Crystal; Space group; Case; Theory; Remark; Result
cubic Sr4SbTe3; Pm-3m; Sn_Sb defect, 1/4 substitution; AM05; doubtful: it includes the strain energy of another functional's geometry; substitution energy 1.05 eV
orthorhombic Ti3Ru; Immm; (010)-oriented surface, t_film = 4.4 Å; DFT (PBEsol); -; work function 4.27 eV
triclinic La3Rh2In3; P-1; V_In^{0} defect (3-fold site), 32-atom supercell, referenced to the pure elements; r2SCAN+SOC; doubtful: it includes the strain energy of another functional's geometry; defect formation energy 2.22 eV
Ta4Ga2C; -; film with its surfaces parallel to the (100) planes, around 7 Å in thickness, indices relative to the ordered structure's axes; hybrid DFT (HSE06); -; work function 4.39 eV
rhombohedral ordered Sn0.125Ge0.875; R3; In_Ge defect (site 1 of 3), 1/28 substitution; SevenNet-0 (machine-learned potential); -; substitution energy 0.32 eV
trigonal Ti2N; P-31m; (10-11)-oriented surface, t_film = 12.9 Å; hybrid DFT (HSE06); -; density of states within about 0.2 eV of the Fermi level 0.470 states/eV per atom
triclinic Ba3Sr3Ca8; P-1; V_Ba^{0} defect (next to 2 Ba, 6 Ca and 4 Sr), 28 atoms/cell; hybrid DFT (HSE06); -; density of states within about 0.4 eV of the Fermi level 1.070 states/eV per atom
CoGa2Al6; P-62m; (10-10) surface, 11.8 Å film; DFT (PBEsol); -; density of states within about 0.2 eV of the Fermi level 0.419 states/eV per atom
hexagonal Mg6YAg4; P-6m2; -; HSEsol; -; density of states within about 0.4 eV of the Fermi level 0.364 states/eV per atom
monoclinic MgCu5; C2/m; (110)-oriented surface, t_film = 10.0 Å; r2SCAN+rVV10; -; surface energy 1.87 J/m²
tetragonal CaLaRh2; P4/mmm; V_La^{0} defect, 32 atoms/cell; hybrid DFT (HSE06); -; density of states within about 0.4 eV of the Fermi level 0.363 states/eV per atom
tetragonal Sc5Ru4In; P4/mmm; -; DFT (r2SCAN); -; density of states within about 0.2 eV of the Fermi level 0.545 states/eV per atom
cubic Sr2GaTaO6; Fm-3m; P_O defect, 1/18 substitution; r2SCAN+rVV10; -; "net spin moment of the cell 1 μB; largest spin moment on one atom 0.425 μB"
rhombohedral ordered Hf0.5Zr1.5Se3; R3; -; DFT (PBEsol); -; volume 22.6 Å³ per atom
monoclinic Pd4PtTe; C2/m; -; DFT (PBEsol); -; "mean distance from Pd to its 12 nearest neighbours 2.807 Å; mean distance from Pt to its 12 nearest neighbours 2.803 Å"
TiVWFe7Co2; Cm; -; DFT (PBEsol); -; "density of states within about 0.4 eV of the Fermi level 1.308 states/eV per atom; spin polarisation near the Fermi level -20.27 %; largest spin moment on one atom 1.039 μB; energy of mixing from TiVWCo9 and TiVWFe9 in the R3m structure -0.563 meV/atom"
trigonal Sc3SnCN; P-3m1; S_N defect, 1/6 substitution; DFT (PBEsol); -; density of states within about 0.4 eV of the Fermi level 0.354 states/eV per atom
tetragonal Hf8Ru2CoRh; I4/mmm; -; MACE-MPA-0 (machine-learned potential); -; volume 18.5 Å³ per atom
orthorhombic ordered Mg0.25Cd0.75O; Cmmm; V_Mg^{0} defect, 32 atoms/cell; DFT (PBEsol); doubtful; "net spin moment of the cell 0.351 μB; largest spin moment on one atom 0.050 μB"
rhombohedral LiInPb2O6; R3; V_Pb^{0} defect (site 2 of 2), 30 atoms/cell; DFT (r2SCAN); -; theoretical gap between filled and empty levels 0.000 eV
Mg12AuIn3; P4/mmm; Pb substituting for In (site 1 of 2), 1 in 6; DFT (LDA); -; density of states within about 0.4 eV of the Fermi level 0.420 states/eV per atom
monoclinic LaCe2Sn3Bi6; C2/m; -; DFT (PBEsol); -; bulk modulus 62 GPa
orthorhombic TiRh2Al8; Immm; V_Rh^{0} defect, 33 atoms/cell; hybrid DFT (HSE06); -; density of states within about 0.4 eV of the Fermi level 0.273 states/eV per atom
Ni4AgAl5; P4/mmm; (110) surface, 4.1 Å film; hybrid DFT (HSE06); doubtful: it includes the strain energy of another functional's geometry; surface energy 1.57 J/m²